Computed values

PBEsol run on the (32-53) twin boundary in hcp Ru (remark: not checked against measurements) finished: W_sep = 5.32 J/m²
r2SCAN run on Σ9 (110) twist grain boundary in fcc Cu (remark: not checked against measurements; the cut leaves faces that lie above the crystal's plain ones) finished: W_sep = 2.84 J/m²
RPBE run on W/C/W sandwich with bcc (110) leads and an C coverage of 12.3 atoms/nm², stacking from bottom to top, close-packed rows parallel (remark: the same calculation in r2SCAN missed its lab check; an idealized interface; the parted faces rebuild) finished: work of separation at the weakest cut = 4.38 J/m²
RPBE run on Σ7 (111) twist grain boundary in fcc Rh (remark: not checked against measurements) finished: W_sep = 3.06 J/m²
RPBE run on Σ37 (743)[-111] symmetric tilt grain boundary in bcc Mo (remark: not checked against measurements; may depend on the cell's size) finished: W_sep = 4.19 J/m²
RPBE run on Σ33 symmetric tilt boundary with boundary plane (441) and tilt axis [1-10] in CsCl-structured RuAl (remark: not checked against measurements; may not be converged) finished: W_sep = 2.91 J/m²
r2SCAN run on Σ5 (001) twist grain boundary in diamond-cubic Si (remark: not checked against measurements) finished: W_sep = 2.68 J/m²
PBEsol run on fcc aluminum bicrystal with a Σ3 [1-10] asymmetric tilt boundary joining (55-7) and (-1-13) planes (remark: not checked against measurements; a lower structure may exist) finished: W_sep = 1.76 J/m²
r2SCAN run on Σ17 symmetric tilt grain boundary with boundary plane (530) and tilt axis [001] in RhAl (CsCl structure) (remark: not checked against measurements) finished: W_sep = 2.92 J/m²
PBEsol run on the Σ3 (110) twist grain boundary in fcc Ir (remark: not checked against measurements; the cut leaves faces that lie above the crystal's plain ones) finished: W_sep = 5.70 J/m²